At the PBEsol level, LuCaRbF6 [P-6, No. 174] shows a shear modulus (Hill average) of 35.88 GPa, a Young's modulus (Hill average) of 93.50 GPa, a Poisson's ratio (Hill average) of 0.303, a longitudinal speed of sound in a polycrystal of 4.719 km/s and a transverse speed of sound in a polycrystal of 2.508 km/s. At the r2SCAN level, Cd2AgSc [Fm-3m, No. 225] shows an elastic constant C44 of 58.45 GPa and a Poisson's ratio (Hill average) of 0.353. According to r2SCAN, VCsCl6 [F-43m, No. 216] has a shear modulus (Hill average) of 2.35 GPa, a Young's modulus (Hill average) of 6.30 GPa, an elastic constant C11 of 8.50 GPa, an elastic constant C12 of 5.71 GPa and an elastic constant C44 of 3.32 GPa. According to MACE-MPA-0 (machine-learned potential), Cu3Ni3Zr2 [R32, No. 155] has a lowest optical phonon at the zone centre (negative if imaginary) of 72.82 cm⁻¹. At the PET-OMAD-S (machine-learned potential) level, Hg4ZnSeTe4 [Imm2, No. 44] shows a formation energy of -0.2 eV/atom. At the r2SCAN0 level, BaCaSnO4 [Cmc21] (on the lattice of BaSrSnO4) shows a calculated band gap of 5.2 eV. According to PBEsol, InGaAl2O6 [Cm] has a formation energy of -2.3 eV/atom. At the r2SCAN level, Ga2NbV2 [P4/mbm, No. 127] (under uniaxial strain of -0.8% in the [110] direction) shows a calculated band gap of 0.0 eV. At the PBEsol level, Co3Ni4 [R3] shows a magnetic moment of 1.0 μB/atom. At the r2SCAN level, Zr3HfY4O14 [R-3m, No. 166] ((0001) biaxial strain, ε∥ = +3%, ε⊥ = 0) shows a mean in-plane stress, positive in tension of 10.70 GPa. At the HSE06 level, Zn2PbSrO2S2 [P3m1, No. 156] (under uniaxial strain of -2.4% in the [11-20] direction) shows an onset of strong absorption (10 per μm) of 4.003 eV, a reflectance at 589 nm of 17.12 %, a refractive index at 589 nm of 2.412, an extinction coefficient at 589 nm of 0.000, a refractive index at 193 nm of 2.385 and an extinction coefficient at 193 nm of 1.499. According to PBEsol, Al2Co3 [P4/mmm, No. 123] has a magnetic moment of 0.4 μB/atom.